{"compound": "polar Pca2₁ phase of ZrO₂ with 3.12 cat.% Sc and H on 1.56% of anion sites", "system": "stress-free boundary conditions, one quasirandom Zr₃₁ScO₆₃H simulation cell, whole-cell polarization switching that swaps polar and spacer layers", "method": "DFT-LDA", "remark": "not checked against measurements", "relative energy of the reversed state (initial state = 0, dopants not redistributed) [meV per formula unit]": 10.1, "spontaneous polarisation along c, taken as half the switched charge [μC/cm²]": 55.7}